Simulation summary

compound & case & theory & remark & result \\
\hline
parallel bilayer of GaSe-type AlS on HfS2 with its upper layer shifted 5/12 of the cell's long diagonal from AbC CaaC stacking & stacking letters from the bottom up, uppercase anions and lowercase cations, common strained lattice, AbC AbbA at a shift of 1/3 & r²SCAN+rVV10 & not checked against measurements & energy relative to AbC AbbA stacking 8.46 meV per unit cell; vertical distance between the nearest atomic planes of adjacent layers 3.191 Å; electrostatic potential difference (vacuum above minus vacuum below) 76.9 mV \\
bilayer of GaSe-type Ga2SeTe (Te-Ga-Ga-Se from the bottom) on ZrSe2 midway between AbC AbbA and AbC BccB stacking & stacking notation starts at the bottom, capitals mark anions, common in-plane lattice imposed on the layers & HSE06-D3(BJ) on r²SCAN+rVV10 geometries & not checked against measurements; sensitive to the layer spacing, which this method didn't relax & energy relative to AbC AbbA stacking 38.49 meV per unit cell \\
bilayer of GaSe-type GaInS2 (S-In-Ga-S from the bottom) on SnSe2 with its upper layer shifted 1/6 of the cell's long diagonal from AbC CaaC stacking & stacking letters from the bottom up, uppercase anions and lowercase cations, common strained lattice, AbC AbbA at a shift of 1/3 & r²SCAN+rVV10 & not checked against measurements & energy relative to AbC AbbA stacking 45.36 meV per unit cell; vertical distance between the nearest atomic planes of adjacent layers 3.514 Å; electrostatic potential difference (vacuum above minus vacuum below) 334.9 mV \\
bilayer of GaSe-type Ga2SeTe (Se-Ga-Ga-Te from the bottom) on SnSe2 in AbC BccB stacking & stacking notation starts at the bottom, capitals mark anions, common in-plane lattice imposed on the layers & rev-vdW-DF2 & not checked against measurements; rough, as the gap is nearly or fully closed; sensitive to the choice of valence shells & energy relative to AbC AbbA stacking 13.11 meV per unit cell; vertical distance between the nearest atomic planes of adjacent layers 3.114 Å \\
a bilayer of GaSe-type GaInS2 (S-Ga-In-S from the bottom) on SnS2 midway between AbC AbbA and AbC BccB stacking & sites lettered from the bottom, anions in capitals, strained to a common lattice & DFT-LDA & not checked against measurements & energy relative to AbC AbbA stacking 19.86 meV per unit cell; vertical distance between the nearest atomic planes of adjacent layers 3.016 Å; electrostatic potential difference (vacuum above minus vacuum below) -335.6 mV \\
a parallel bilayer of GaSe-type AlSe on PtSe2 with its upper layer shifted 7/12 of the cell's long diagonal from AbC CaaC stacking & sites lettered from the bottom, anions in capitals, strained to a common lattice, AbC AbbA is at 1/3 & r²SCAN+rVV10 & not checked against measurements & energy relative to AbC AbbA stacking 6.02 meV per unit cell; vertical distance between the nearest atomic planes of adjacent layers 3.328 Å; electrostatic potential difference (vacuum above minus vacuum below) 153.5 mV \\